{"formula": "a-As0.46Se0.3Ge0.24", "xc": "DFT-r2SCAN", "remark": "a learned potential made the glass", "static dielectric constant ε0": 14.2}
{"formula": "amorphous Si64B20Ge16 oxide", "xc": "DFT-r2SCAN", "remark": "a learned potential made the glass", "static dielectric constant ε0": 3.94}
{"formula": "a-Se0.55Ge0.3As0.15", "xc": "DFT-r2SCAN", "remark": "a learned potential made the glass", "static dielectric constant ε0": 12.0}
{"formula": "amorphous Ge28Sb14Te34Se24", "xc": "DFT-r2SCAN", "remark": "a learned potential made the glass", "static dielectric constant ε0": 27.9}
{"formula": "a-Si0.71B0.29O1.86", "xc": "DFT-r2SCAN", "remark": "a learned potential made the glass", "static dielectric constant ε0": 3.66}
{"formula": "a-B0.68Si0.32O1.66", "xc": "DFT-r2SCAN", "remark": "a learned potential made the glass", "static dielectric constant ε0": 3.49}
{"formula": "a-Si0.62Y0.22Al0.16O1.81", "xc": "DFT-r2SCAN", "remark": "a learned potential made the glass", "static dielectric constant ε0": 7.25}
{"formula": "a-Si0.68B0.22Mg0.1O1.79", "xc": "DFT-r2SCAN", "remark": "a learned potential made the glass", "static dielectric constant ε0": 4.34}
{"formula": "a-SiBNH (atomic ratio Si:B:N:H = 15:17:38:30, ρ = 1.950 g/cm³)", "xc": "DFT-r2SCAN", "remark": "a learned potential made the glass", "static dielectric constant ε0": 5.14}
{"formula": "a-Zn0.56Ge0.28W0.11Al0.05O1.52", "xc": "DFT-r2SCAN", "remark": "a learned potential made the glass", "static dielectric constant ε0": 12.1}
{"formula": "a-Te0.5Ge0.33Si0.17", "xc": "DFT-r2SCAN", "remark": "a learned potential made the glass", "static dielectric constant ε0": 18.1}
{"formula": "amorphous silicon aluminum oxynitride (Si0.7Al0.3O1.126N0.483)", "xc": "DFT-r2SCAN", "remark": "a learned potential made the glass", "static dielectric constant ε0": 6.36}
{"formula": "a-Ta0.69Hf0.15La0.05Te0.11O2.32", "xc": "DFT-r2SCAN", "remark": "a learned potential made the glass", "static dielectric constant ε0": 17.9}
{"formula": "a-C-Si-N-B (24 at.% Si, 14 at.% N and 10 at.% B, balance C, ρ = 2.998 g/cm³)", "xc": "DFT-r2SCAN", "remark": "a learned potential made the glass", "static dielectric constant ε0": 14.8}
{"formula": "a-Si0.51Al0.25Y0.24O1.75", "xc": "DFT-r2SCAN", "remark": "a learned potential made the glass", "static dielectric constant ε0": 7.71}